Computed values

We ran r²SCAN on CuZr3Sc3Te2 (space group P-62m) and found that its L* is 73, its a* value is 5, its yellowness (b*) is 0.00 and its chroma in the CIE L*a*b* colour space is 5.
We ran r²SCAN on Ni5SiSb (space group P4/mmm) and found that its L* is 79, its a* value is 2, its yellowness (b*) is 8 and its chroma in the CIE L*a*b* colour space is 8.
We ran r²SCAN on Ca2CuAl3 (space group P63/mmc) and found that its L* is 81, its a* value is -1, its yellowness (b*) is -3 and its chroma in the CIE L*a*b* colour space is 3.
We ran r²SCAN on Mo3Nb3Ta2 (space group Immm) and found that its L* is 81, its a* value is 2, its yellowness (b*) is 1 and its chroma in the CIE L*a*b* colour space is 2.
When MnRh4In3 (space group P4/mmm) is calculated with r²SCAN, the L* is 76, the a* value is 0.00, the yellowness (b*) is 4 and the chroma in the CIE L*a*b* colour space is 4.
We ran r²SCAN on Pd3LaSi (space group Imma) and found that its L* is 78, its a* value is -1, its yellowness (b*) is 5 and its chroma in the CIE L*a*b* colour space is 5.
We ran r²SCAN on BiInPd6 (space group P4/mmm) and found that its L* is 85, its a* value is 0.00, its yellowness (b*) is 2 and its chroma in the CIE L*a*b* colour space is 2.
When Mo3W4V2 (space group P-3m1) is calculated with r²SCAN, the L* is 80, the a* value is 2, the yellowness (b*) is 1 and the chroma in the CIE L*a*b* colour space is 2.
When BiInSc6 (space group P4/mmm) is calculated with r²SCAN, the L* is 72, the a* value is 2, the yellowness (b*) is 5 and the chroma in the CIE L*a*b* colour space is 5.
We ran r²SCAN on La2AgZn4Al3 (space group P-4m2) and found that its L* is 80, its a* value is -1, its yellowness (b*) is 2 and its chroma in the CIE L*a*b* colour space is 2.
When Au6Pd (space group P4/mmm) is calculated with r²SCAN, the L* is 79, the a* value is 2, the yellowness (b*) is 3 and the chroma in the CIE L*a*b* colour space is 3.
We ran r²SCAN on Ba2Pd4In3Ga (space group P-4m2) and found that its L* is 85, its a* value is -5, its yellowness (b*) is 20 and its chroma in the CIE L*a*b* colour space is 20.